Computed values

DFT (r2SCAN) gives Cu3Er2KSe5 [Cmcm, No. 63] (remark: 4f levels left out) a calculated electronic band gap of 1.36 eV.
r²SCAN+rVV10 gives PS [P2_1/c, No. 14] an electron effective mass of 1.20 m₀.
DFT (r2SCAN) predicts that Ca2MgRh4P3 [P-4m2] has a shortest Rh–P distance of 2.25 Å, a shortest Mg–Rh distance of 2.52 Å and a shortest Ca–Rh distance of 3.02 Å.
DFT (r2SCAN) predicts that La2Pd2Pt [Immm, No. 71] has a reflectance at a wavelength of 450 nm of 40 %, a reflectance at a wavelength of 550 nm of 42 %, a reflectance at a wavelength of 633 nm of 47 % and a reflectance at a wavelength of 650 nm of 47 %.
r²SCAN+rVV10 predicts that B2BaS6Te2 [P-1, No. 2] has an elastic constant C44 of 9.3 GPa, an elastic constant C55 of 4.8 GPa, an elastic constant C66 of 10.7 GPa, an elastic constant C14 of -2.1 GPa, an elastic constant C15 of -0.2 GPa and an elastic constant C16 of 0.3 GPa.
DFT (r2SCAN) predicts that Ba6O18Sc2W3 [R-3m, No. 166] has a K/μ of 1.83, a longitudinal speed of sound of 5.52 km/s, a shear sound velocity of 3.11 km/s, an average speed of sound of 3.46 km/s, a Debye temperature of 426 K and a minimum lattice thermal conductivity κ_min of 1.1 W/m·K.
DFT (r2SCAN) gives AsCuO5Zn [Pnnm, No. 58] an elastic constant C44 of 21.8 GPa, an elastic constant C55 of 30.7 GPa and an elastic constant C66 of 46.0 GPa.
r²SCAN+rVV10 gives C12H8CuN4O2 [P2_1, No. 4] an electron effective mass of 6.20 m₀.
DFT (r2SCAN) predicts that Co16VY2 [R3m, No. 160] has a shortest V–Co distance of 2.27 Å, a first-neighbor distance r(Co–Co) of 2.37 Å and a shortest Y–Co distance of 2.92 Å.
DFT (r2SCAN) gives PdPt7Si2 [I4/mmm] an enthalpy of formation of -0.49 eV/atom.
DFT (r2SCAN) predicts that Mg2Pd2ScZn2 [C2/m, No. 12] has a spectral width of the indefinite-permittivity range of 0.00 eV and an average interband contribution to Im(ε) in the 800–2500 nm range of 25.
DFT (r2SCAN) predicts that AlV5 [Cmmm, No. 65] has a logarithmic volume derivative of the magnetic moment of 3.05 and a bulk modulus under hydrostatic loading of 144 GPa.
DFT (r2SCAN) predicts that B2GeNi5 [I4/mcm, No. 140] has an unscreened Drude ħω_p of 3.74 eV, a minimum unscreened plasma energy over polarizations of 3.19 eV, a lowest volume plasmon energy Ep of 21.37 eV, a Q_LSP (−ε′/ε″) at 633 nm of 0.29, an absorptance averaged over the solar spectrum in the opaque limit of 41 % and a light transmittance τv of a 10 nm layer of 31 %.
r²SCAN+rVV10 predicts that AuGaTe4 [C2/m, No. 12] has a shortest Au–Te distance of 2.68 Å and a shortest Ga–Te distance of 2.82 Å.
r²SCAN+rVV10 gives C11H10BrNO2 [P2_1, No. 4] a density-of-states mass of conduction electrons of 6.7 m₀, an effective conduction band density of states (300 K) of 4.4e+20 per cm³, an energy difference between the first and second conduction bands of 0.00 eV, a mh* of 6.8 m₀, a DOS effective mass m*_DOS (holes) of 7.3 m₀ and an effective density of states in the valence band at room temperature of 5e+20 per cm³.
DFT (r2SCAN) predicts that Ru4YZr3 [R-3m, No. 166] has an average volume of yttrium atoms by Bader partitioning of 13.4 Å3, an average volume of zirconium atoms by Bader partitioning of 13.3 Å3 and an average volume of ruthenium atoms by Bader partitioning of 22.4 Å3.
r²SCAN+rVV10 predicts that Ba3Bi3In [Cmce, No. 64] has an electron effective mass of 0.45 m₀.
r²SCAN+rVV10 predicts that K3P2Sc [Ibam, No. 72] has a mh* (∥ c) of 0.54 m₀, a hole effective mass along a of 1.6 m₀ and a hole effective mass along the b axis of 19 m₀.
DFT (r2SCAN) predicts that In3IrSc3Si2 [P-62m, No. 189] has a real part of the dielectric function at 633 nm of 9.9 and an imaginary part of the dielectric function at 633 nm of 21.
DFT (r2SCAN) gives 119Sn Mössbauer spectroscopy of PdRhSbSnSr [P4/nmm, No. 129] a Sn Mössbauer isomer shift with respect to CaSnO3 or SnO2 of 1.72 mm/s, a quadrupole splitting ΔEQ of Sn of 0.45 mm/s, a principal component of the electric field gradient at the tin site of -5.48 ×10²¹ V/m² and an EFG asymmetry parameter η at the Sn site of 0.00.
DFT (r2SCAN) predicts that MgMn2Pd3 [P2/m, No. 10] has a maximum spin moment within an atomic sphere of 4.15 Bohr magnetons.
r²SCAN+U gives ilinskite (Cl3Cu5NaO8Se2) a shortest Se–O distance of 1.68 Å, a shortest Cu–O distance of 1.87 Å, a shortest Cu–Cl distance of 2.22 Å, a shortest Na–O distance of 2.51 Å and a shortest Na–Cl distance of 2.70 Å.
DFT (r2SCAN) gives Sc11Ir4Al9 [Cmmm] a density of states at the Fermi level with spin-orbit coupling of 0.43 per eV per atom and an E_coh (SOC) of 4.97 eV/atom.
DFT (r2SCAN) predicts that YAgAu2Zn2 [P-3m1] has a principal component of the electric field gradient at the yttrium site of -2.59 ×10²¹ V/m², an EFG asymmetry parameter η at the Y site of 0.00, a principal component of the electric field gradient at the silver site of 2.20 ×10²¹ V/m², an EFG asymmetry parameter η at the Ag site of 0.00, a principal component of the electric field gradient at the zinc site of 5.81 ×10²¹ V/m² and an EFG asymmetry parameter η at the Zn site of 0.00.
r²SCAN+rVV10 gives GeO6Pt2 [C2/m, No. 12] an average volume of platinum atoms by Bader partitioning of 12.8 Å3, an average volume of germanium atoms by Bader partitioning of 6.8 Å3 and an average volume of oxygen atoms by Bader partitioning of 11.7 Å3.
DFT (r2SCAN) predicts that AuIn2Ni [P-3m1, No. 164] has an average volume of nickel atoms by Bader partitioning of 14.5 Å3, an average volume of gold atoms by Bader partitioning of 24.8 Å3 and an average volume of indium atoms by Bader partitioning of 19.7 Å3.
DFT (r2SCAN) predicts that Nb4Mo3Mn [P4/mmm] has a maximum spin moment within an atomic sphere of 2.75 Bohr magnetons.
r²SCAN+rVV10 predicts that Ag5Cl12In2 [C2/m, No. 12] has a DOS at EF of 0.087 per eV per atom.
DFT (r2SCAN) gives La2AgIn3 [Cm] a DOS at EF of 0.61 per eV per atom.
r²SCAN+rVV10 predicts that Cu2ScTe3 [C2/m, No. 12] has a shear elastic modulus of 20.6 GPa, a modulus of elasticity in tension of 53.5 GPa, a Poisson's ratio σ of 0.30, a volumetric mass density of 6.24 g/cm^3, a bulk modulus under hydrostatic loading of 43.2 GPa and a universal elastic anisotropy index of 0.23.
r²SCAN shifted to the HSE06 gap gives RbMgHF2 [P4/mmm] a static index of refraction (electronic only) of 1.55, a clamped-ion dielectric permittivity ε(∞) of 2.39, a refractive index at a wavelength of 589 nm of 1.56, a static electronic birefringence of 0.023, a Δn at 589 nm of 0.026 and an Abbe number of 59.
r²SCAN+rVV10 predicts that C18H17FO2S [P-1, No. 2] has a number of 3p electrons per sulfur atom in filled states of 2.8, a centroid of the occupied S 3p PDOS (E_VBM = 0) of -5.17 eV, a number of 2p electrons per fluorine atom in filled states of 5.3 and a centroid of the occupied F 2p PDOS (E_VBM = 0) of -6.11 eV.